DFT results

formula & symmetry & case & method & remark & result \\
\hline
elementary step H$_2$* + Br* → HBr* + H* on TaSi$_2$(10-12) with Si termination & - & - & r2SCAN+rVV10//rev-vdW-DF2 & not checked against measurements & surface reaction energy ΔE, each adsorbate in its own cell 0.90 eV \\
amorphous InGaZnO4 (cooled at 270 K/ps) & - & O atom (neighbours Zn at 1.88 Å (which has 4 O), In at 2.15 Å (5 O), In at 2.21 Å (6 O), In at 2.49 Å (6 O)), defect-free, quenched sample 4 & r2SCAN & not checked against measurements; a learned potential made the glass & O 1s binding energy shift in the initial-state approximation, relative to the O mean in the pristine film -0.29 eV \\
monoclinic HfO2 & P21/c & interstitial Fe, charge +1, spin 3/2, about Ci symmetry, nucleus: O with 1 Fe at 2.04 Å and 3 Hf at 2.12 to 2.16 Å, 2.04 Å from the atom with the most spin, mean of 2 alike & HSE06 & - & ¹⁷O A-tensor eigenvalue of smallest magnitude -8.44 MHz; ¹⁷O A-tensor eigenvalue of intermediate magnitude -11.2 MHz; ¹⁷O principal hyperfine coupling constant (largest in magnitude) -15.6 MHz; core spin-polarisation contribution to A$_{iso}$(¹⁷O) 1.54 MHz \\
α-quartz SiO2 & P3221 & As on Si's site next to B on Si's site, charge +1, spin 1/2, about C1 symmetry, nucleus: O with 1 B at 1.49 Å and 1 Si at 1.70 Å, with the most spin & HSE06 & HSE06, which gave the structure, may spread the hole too far & l = 1 component of the spin population in the atom's PAW sphere 0.471 electrons \\
HfSiO4 & I41/amd & F on O's site next to a vacancy of O, charge +1, atom: Si with 2 O at 1.65 Å and 1 F at 1.79 Å, 1.3 Å from the defect & r2SCAN ΔSCF & such values missed their lab check; the frozen core may make Si's shifts 10 to 20% too large & change in silicon 2p binding energy from its perfect-crystal value -0.11 eV; Si 2p initial-state CLS vs. defect-free bulk 0.41 eV; final-state relaxation contribution to the Si 2p BE shift from the perfect-lattice value -0.52 eV \\
aqueous complex formation ([Sn(H$_2$O)$_5$]^2+ + C$_2$H$_3$O$_2$^- = [Sn(C$_2$H$_4$O$_2$)(OH)(H$_2$O)$_2$]^+ + 2 H$_2$O) & - & ligand, in any protonation state: acetate & r2SCAN-D4/SMD//B3LYP-D4 with no outer waters & the same calculation in ωB97M-V/SMD missed its lab check; the method's mean absolute error on like measurements is 8.8 log units & log10 K$_{assoc}$ at T = 25 °C 11.1 \\
the gas-phase dissociation Te(SiMe3)F⁻ (rearranged) → TeF⁻ + SiMe3 & - & - & ωB97M-V//ωB97X-D3(BJ) & not checked against measurements & energy of dissociation at 0 K 2.73 eV \\
hybrid organosilica glass (SiCOH) with CH$_2$ substituted for one in four bridging oxygens (simulation cell Si$_{32}$C$_{16}$O$_{48}$H$_{32}$) & - & one CO2 molecule, most favorable site in one cell, center to nearest glass atom 2.94 Å before insertion, shortest contact after insertion 2.75 Å for O–H & r2SCAN on r2SCAN+rVV10 geometries & not checked against measurements; the glass is a bond-switching model & ΔE$_{sol}$ (free gas → dissolved state, negative if exothermic) -0.23 eV \\
a 5-atom Cu cluster on Pt(111) & - & unreacted with the surface & r2SCAN+rVV10 & this method missed its lab check; the program warned about an electronic state & energy of the heaped or upright form less the flat-lying form 0.91 eV \\
gas-phase dissociative electron attachment e⁻ + Ni(CO)(N2) → Ni(N2)⁻ (as loosely held pieces) + CO & - & - & r2SCAN-D4//ωB97X-D3(BJ) & not checked against measurements; the double hybrid and the other functionals disagree & thermochemical onset at 0 K 2.38 eV \\
reaction Ru(C2H5)Cp(CO)2* → Ru(C2H5)Cp(CO)* + CO* on Ru(0001) precovered with 1.9 (Cp) per nm² & - & slab cell with a surface area of 1.59 nm² & rev-vdW-DF2 & this method missed its lab check on clean surfaces' barriers & E$_{TS}$ − E$_{IS}$, with the adsorbed reactant as initial state 0.13 eV; apparent activation barrier, referenced to the gas-phase reactant -2.68 eV; ΔE$_a$,app (covered − clean), with gas-phase reference states 0.01 eV \\
hydroxylated α-Al$_2$O$_3$(0001) with 15.3 bridging OH/nm² & - & reaction O-AlMeCl* + H2O → O-AlCl(OH)* + CH4 (co-reactant's ligand exchange; following O-H* + AlMe2Cl → O-AlMeCl* + CH4; the grafted Al is bonded to one O and two OH of the surface), in-plane supercell area 1.37 nm² & r2SCAN+rVV10 & - & q$_B$(reacting Al, TS) 2.56 e; q$_B$(reacting C, TS) -0.58 e; q$_B$(reacting O, TS) -1.29 e; q$_B$(reacting H, TS) 0.53 e \\
gaseous Ir(dmae) & - & name: (2-dimethylaminoethoxo)iridium & r2SCAN-D4//ωB97X-D3(BJ) & - & triplet energy relative to the singlet (without ZPE) 0.23 eV \\
H loss from SiH$_3$Cl* to give SiH$_2$Cl* and H* on the Si-terminated (210) facet of TiSi (axis convention b < c < a) & - & - & optB88-vdW//rev-vdW-DF2 & the same calculation in rev-vdW-DF2 missed its lab check & E$_{TS}$ − E$_{IS}$, with the adsorbed reactant as initial state 0.16 eV; apparent activation barrier, referenced to the gas-phase reactant -1.18 eV \\
amorphous Ta2O5 with 4.7 OH per nm² & - & inhibitor layer of ethanol (bound by EtOH + OH* → C2H5O* + H2O), 1.27 nm² cell, 0.8 molecules per nm² & r2SCAN+rVV10 & one patch of a glass that a learned potential made; the slab has a lower form & mean interatomic distance of the O-Ta bonds to the surface 1.86 Å; mean Bader charge summed over the atoms of a molecule's largest adsorbed fragment -0.52 e; change in the surface-normal dipole moment per cell compared with the uninhibited surface, positive if its positive end is on the vacuum side 0.02 e Å \\
gas-phase reaction Al(MeCp)I2 → Al(MeCp)I + I & - & - & r2SCAN+rVV10//PBE0-D3(BJ) & not checked against measurements & 298 K enthalpy of reaction 301.0 kJ mol⁻¹ \\